Computed values

| crystal | space group | case | functional | remark | magnetic moment [Bohr magnetons per atom] |
|---|---|---|---|---|---|
| (110)-oriented cubic Mn1 Ru1 V1 Zn1 surface | F-43m, no. 216 | film thickness 8.3 Å | DFT (PBEsol) | doubtful | 0.50 |